First-principles data

diamond (C), interstitial Cu, charge-neutral, 1 unpaired spin | DFT-PBEsol (remark: rough, as its electronic state depends on the k-points) | nearest-neighbor Cu–C distance 1.67 Å | d(Cu–C) for the 2nd closest C atom 1.72 Å | interatomic distance r(Cu–C) to the 3rd closest C atom 1.75 Å | separation between copper and its 4th closest neighboring carbon atom 1.77 Å | separation between copper and its 5th closest neighboring carbon atom 1.81 Å | separation between copper and its 6th closest neighboring carbon atom 1.87 Å